Simulation summary

| Formula | Space group | System | Functional | Remark | Result |
|---|---|---|---|---|---|
| beta-gallium oxide | C2/m | Ni substituting for Ga, defect charge +1, Ga site with CN = 6, host d(Ga–O) = 1.94–2.07 Å | r²SCAN | such values missed their lab check, which had only other elements | initial-state Ga 2p binding-energy shift from the perfect crystal (mean over 4 atoms 3.1 Å from the defect's centre) 0.44 eV; initial-state Ga 2p binding-energy shift from the perfect crystal (mean over 3 atoms 3.3 Å from the defect's centre) 0.39 eV; initial-state Ga 2p binding-energy shift from the perfect crystal (mean over 2 atoms 3.4 Å from the defect's centre) 0.45 eV |
| gallium arsenide | - | As–B complex (As_{Ga}–B_{Ga}), in the q = +2 charge state | r²SCAN | such values missed their lab check, which had only other elements; one k-point can split like atoms by about 0.3 eV | initial-state Ga 2p binding-energy shift from the perfect crystal (mean over 2 atoms 3.4 Å from the defect's centre) 0.57 eV; initial-state Ga 2p binding-energy shift from the perfect crystal (mean over 2 atoms 4.4 Å from the defect's centre) 0.42 eV; initial-state Ga 2p binding-energy shift from the perfect crystal (mean over 2 atoms 5.2 Å from the defect's centre) 0.35 eV; initial-state Ga 2p binding-energy shift from the perfect crystal (one atom 5.9 Å from the defect's centre) 0.40 eV |
| gallium phosphide | - | Cd–O complex (Cd_{Ga}–O_{P}), in the q = -2 charge state | r²SCAN | such values missed their lab check, which had only other elements; one k-point can split like atoms by about 0.3 eV | initial-state Ga 2p binding-energy shift from the perfect crystal (mean over 2 atoms 2.5 Å from the defect's centre) -0.64 eV; initial-state Ga 2p binding-energy shift from the perfect crystal (one atom 2.6 Å from the defect's centre) -1.13 eV; initial-state P 2p binding-energy shift from the perfect crystal (one atom 2.9 Å from the defect's centre) -0.99 eV; initial-state P 2p binding-energy shift from the perfect crystal (mean over 2 atoms 3.4 Å from the defect's centre) -1.00 eV; initial-state P 2p binding-energy shift from the perfect crystal (mean over 2 atoms 3.7 Å from the defect's centre) -0.59 eV; initial-state P 2p binding-energy shift from the perfect crystal (one atom 3.8 Å from the defect's centre) -0.40 eV |